DFT results

When the reaction Mo(MeCp)(CO)2(NO) → Mo(MeCp)(CO)(NO)* + CO* (Mo(MeCp)(CO)2(NO) = dicarbonyl(methylcyclopentadienyl)(nitrosyl)molybdenum) at a full inhibitor layer of butanethiol (bound by BuSH → C4H9* + S* + ½ H2; 2.7 per nm²) on clean W(110) (10 Pa gas pressure, 1.48 nm² cell) is calculated with transition-state theory on rev-vdW-DF2//r2SCAN+rVV10 (remark: not checked against measurements; from a constrained structure, not a true saddle; other bonds change too; the inhibitors move aside, over an unknown barrier; the top may be a constrained point on the way into the layer; with estimated vibrations), the common logarithm of the net per-site reaction rate in s⁻¹ at 150 °C, competition from other reactions ignored is -10.0, the common logarithm of the net per-site reaction rate in s⁻¹ at 250 °C, competition from other reactions ignored is -9.0 and the common logarithm of the net per-site reaction rate in s⁻¹ at 350 °C, competition from other reactions ignored is -8.3.
When an O atom (neighbours Ga at 1.84 Å (which has 4 O), Zn at 1.94 Å (4 O), Ga at 1.97 Å (5 O)) in In-Ga-Zn oxide (amorphous, 2:2:1 metal atomic ratio) (melt-quench model no. 2, without defects, 1 eV smearing, energy calibration from the experimental ZnO peak position) is calculated with LAK with a full core hole on r2SCAN geometries (remark: such values missed their lab check; a learned potential made the glass), the oxygen K-edge XAS onset (0.25 Mb cross-section threshold) is 532.07 eV, the normalized first moment of the O K-edge XAS spectrum over 528–548 eV is 538.34 eV, the X-ray absorption peak energy Ep (O K edge, 1st of 3 peaks) is 534.2 eV, the E_peak (O K-edge XAS, 2nd of 3 peaks) is 536.7 eV and the O K-edge photoabsorption peak location (no. 3 of 3) is 539.3 eV.
When initially bare GaN(10-10), after adsorbing 6.1 HF per nm² (0.99 nm² cell) is calculated with RPBE//r2SCAN+rVV10, the ΔE_vac vs. the unmodified surface (referenced to the potential deep in the slab) is 1.93 eV.
We ran r2SCAN on an O atom (neighbours In at 2.09 Å (which has 3 O), In at 2.09 Å (6 O), In at 2.12 Å (6 O); 2.88 Å from the defect) at an O vacancy holding one H (charge 0; as H on metal; the missing O was bonded to 1 In, 1 Ga and 2 Zn; nearest metals Ga at 1.9 Å, Zn at 2.4 Å, Zn at 2.5 Å, In at 2.9 Å and Ga at 3.4 Å) in amorphous InGaZnO4 (cooled at 270 K/ps) (remark: not checked against measurements; a learned potential made the glass; this form is never the stable one in HSE06) and found that its ¹⁷O isotropic hyperfine coupling constant is -49.2 MHz, its smallest-magnitude principal value of the ¹⁷O hyperfine tensor is -38.3 MHz, its ¹⁷O HFC tensor principal value of intermediate magnitude is -38.9 MHz and its principal ¹⁷O HFCC (largest in magnitude) is -70.3 MHz.
We ran DD-RSH-CAM on Cr on the Ta site in tantalum(V) nitride (Ta3N5) (space group Cmcm) (8f Wyckoff site, 6 N neighbours, mean distance 2.09 Å) (remark: less sure for a partly filled d or f shell; a charge may not be stable; this method missed its lab check) and found that its (-1/0) defect level above the top of the valence band is 0.44 eV, its (-1/0) defect level below the bottom of the conduction band is 1.86 eV, its (-2/-1) defect level above the top of the valence band is 0.60 eV and its (-2/-1) defect level below the bottom of the conduction band is 1.70 eV.
When t-Hf0.5Zr0.5O2:Mg (P42/nmc) with 6.25% Mg on the cation sublattice and 3.12% charge-compensating V_O on the O sublattice (zero stress, one Hf15Zr15Mg2O62 special quasirandom structure (SQS)) is calculated with LDA (remark: the same calculation in r2SCAN+rVV10 missed its lab check), the mean static k value at fixed strain is 37.9, the minimum principal static dielectric constant (clamped, constant strain) is 21.7, the median principal value of the static relative permittivity tensor, constant strain is 39.0 and the largest eigenvalue of the static dielectric tensor at fixed strain is 53.1.
We ran ωB97M-V//ωB97X-D3(BJ) on the gas-phase dissociative ionization e⁻ + As(SiMe3)Cl2 → As(SiMe3)Cl⁺ (rearranged) + Cl + 2 e⁻ (remark: not checked against measurements) and found that its 0 K thermochemical threshold energy is 10.97 eV.
When one H2 molecule on free-standing monolayer h-BN with a ten-atom hole (two fused rings) whose 8 rim atoms each carry one H (the relaxed defect's two sides differ, and one is called the upper) is calculated with transition-state theory on RPBE-D3(0) on r2SCAN+rVV10 geometries (remark: not checked against measurements; rough, by a factor of ten or more; no tunnelling), the log10 k (through-sheet barrier-crossing rate k in s⁻¹ per opening, from gas at 1 bar, 25 °C) is 8.0 and the log10 k (through-sheet barrier-crossing rate k in s⁻¹ per opening, from gas at 1 bar, 400 °C) is 8.0.